Calculated properties

InAl2N3 in Cmc21, (310) surface by r2SCAN => surface energy γ 2.05 J/m2
L12 Pt<sub>3</sub>Ti in Pm-3m by r2SCAN => ΔE<sub>f</sub> -0.92 eV per atom
Ba2SeO5 in I4mm by AFQMC on the volume (with the RPA's size correction) => AFQMC bulk modulus 62.2 GPa, AFQMC equilibrium volume 16.78 Å³/atom, AFQMC volume correction -2.2 %
Ac<sub>2</sub>Ge<sub>2</sub>Te in R-3m by r2SCAN+rVV10 => shear modulus 24 GPa, Young's modulus 63 GPa
Sr<sub>2</sub>NI in R-3m by r2SCAN => B<sub>0</sub> 46 GPa
TlLiCs<sub>2</sub>F<sub>6</sub> (1 1 0) in Fm-3m by r2SCAN => surface energy γ 0.31 J/m2
GaFe<sub>15</sub>Ge<sub>4</sub> in P4/mmm by r2SCAN => exothermicity of reaction with solid S 1.145 eV per S atom, first-step mass gain due to S uptake 2.7 %
Al<sub>2</sub>Co in Fd-3m by r2SCAN => shear modulus 85 GPa, Young's modulus 212 GPa
Y2TiWO8 in I-4 by r2SCAN => D<sub>calc</sub> 6.13 g/cm^3, decomposition energy (negative if stable) -1 meV per atom, cohesive energy E<sub>c</sub> 6.96 eV per atom
liberite (BeLi<sub>2</sub>SiO<sub>4</sub>) by r2SCAN+rVV10 => net magnetization 0.00 μB/atom
ε-TiO by PBEsol => ΔE<sub>f</sub> -2.71 eV per atom; vs measured: TiO (phase not stated): formation enthalpy -519.7 kJ/mol (298 K)
Cu<sub>3</sub>Sr<sub>2</sub>O<sub>5</sub> in Cmmm by r2SCAN => calculated minimum direct band gap 0.99 eV, calculated band gap with SOC 0.60 eV